Computed values

Compound  Space group  System  Method  Weiss constant from a fit to ordered spin states [K]  Spin-wave bandwidth (total-energy mapping method) [meV]  Magnon speed from a fit to the energies of magnetic configurations [km s⁻¹]
Fe2OCl4  Cmc21, orthorhombic  transition: Néel  r2SCAN+U+rVV10 fit to orders  -818  25  10.4